## (110) Ta4O surface [C2/m]
DFT-PBEsol results
surface energy: 1.97 J/m²

## Sr2GaIrAsO3 [P4/nmm], spin-orbit: if heavy
Eliashberg theory (on r²SCAN's linear response, with PBEsol's spin-orbit correction) results
superconducting temperature by isotropic Eliashberg theory in r2SCAN, with any correction for spin-orbit coupling: 4.4 K
superconducting temperature by anisotropic Eliashberg theory in r2SCAN, with any correction for spin-orbit coupling: 4.7 K
electron-phonon coupling λ in r2SCAN, with any correction for spin-orbit coupling: 0.81
logarithmic mean energy of the phonons that couple in r2SCAN, with any correction for spin-orbit coupling: 10.6 meV
Sommerfeld coefficient γ in r2SCAN, with any correction for spin-orbit coupling: 5.36 mJ/(mol K²)
London penetration depth without defects in r2SCAN, with any correction for spin-orbit coupling: 111 nm

## Er4Co3B16 [Pmm2]
DFT-r2SCAN results
remark: 4f moments left out
net magnetic moment: 0.00 μB per atom

## Mg4GeSi [Cmmm]
Meep, on r²SCAN results
wire-grid extinction ratio at 365 nm: 37.6 dB
wire-grid transmittance at 365 nm: 67 %

## Hf2Nb5Te2 [I4/mmm], spin-orbit: if heavy
Eliashberg theory (on r²SCAN's linear response, with PBEsol's spin-orbit correction) results
superconducting temperature by isotropic Eliashberg theory: 3.3 K
superconducting temperature by anisotropic Eliashberg theory in r2SCAN, with any correction for spin-orbit coupling: 3.6 K
electron-phonon coupling λ: 0.67
logarithmic mean energy of the phonons that couple in r2SCAN, with any correction for spin-orbit coupling: 13.9 meV
Sommerfeld coefficient γ in r2SCAN, with any correction for spin-orbit coupling: 22.20 mJ/(mol K²)
London penetration depth without defects in r2SCAN, with any correction for spin-orbit coupling: 61 nm

## (10-11) Nb2RhC surface [R-3m]
DFT-PBEsol results
surface energy: 2.45 J/m²

## BeGa2GeN4 [I-42m]
r²SCAN+rVV10 results
bulk modulus: 203 GPa

## Y2Fe15Ga2 [R-3m]
DFT-r2SCAN results
calculated band gap: 0.00 eV

## TiNb2Cu [P4/nmm]
phonons alone in r²SCAN, at 300 K results
mean free path of electrons at 300 K in r2SCAN: 1.7 nm

## (01-12) Ca3HfAs2F4 surface [P-3m1]
DFT-r2SCAN results
surface energy: 0.56 J/m²

## YW2O6 [Pmc2_1]
DFT-r2SCAN results
net magnetic moment: 0.00 μB per atom

## LiMg [Fd-3m]
DFT-r2SCAN results
bulk modulus: 25 GPa